When Na2Te (Fm-3m) (+2.4% uniaxial strain along [111]) is calculated with PW91 (remark: without LO-TO splitting), the top zone-centre optical mode is 155 cm^-1. When ordered Ga0.5Al0.5As (P3m1) (ordered, space group P3m1, 33% unlike pairs) is calculated with GFN1-xTB (tight binding), the volume per atom is 22.8 Å³/atom. When Co2PtNi (Cmmm) (ε_[001] = -2.25%, uniaxial) is calculated with SCAN, the theoretical VBM–CBM gap is 0.00 eV. We ran PBE on ZrRuC (P-62m) (+2.4% equibiaxial strain in (11-20)) (remark: doubtful) and found that its total energy per atom referenced to zero strain is 19.68 meV atom⁻¹. When ordered BaTe0.25Se0.75 (Pm-3m) is calculated with HSE06@PBE, the theoretical VBM–CBM gap is 2.59 eV. When an ultrathin sheet of In6Se5S (both in-plane lattice constants changed by +2.4%) is calculated with LDA, the total energy per atom referenced to zero strain is 8.848 meV atom⁻¹ and the mean in-plane stress (σxx + σyy)/2 (negative in compression) is 1.645 N/m. When MoSnTe4 (P3m1) is calculated with rVV10 (remark: doubtful), the average nearest-neighbour interatomic distance is 2.916 Å, the cell length a is 3.880 Å and the lattice parameter c is 13.84 Å. When ordered W0.5Mo0.5 (P2/m) (+2% equibiaxial strain in (001)) is calculated with PBEsol, the longest Mo bond length in the first coordination shell is 2.778 Å and the strain perpendicular to the (001) plane is -1.657 %.